First-principles data

Task: estimate the HSE06 hybrid DFT result for the point defect N_O in monoclinic HfO2 (P21/c) (on the O site with 3 Hf neighbours at a mean 2.08 Å, net spin 0 μB at charge +5 and 1 μB at charge +4) (remark: it has rearranged away from the named sites; an unsure charge correction).
Answer: mass-weighted displacement ΔQ between charge states +5 and +4 2.82 amu^½ Å and maximum ionic displacement between the +5 and +4 charge states 0.25 Å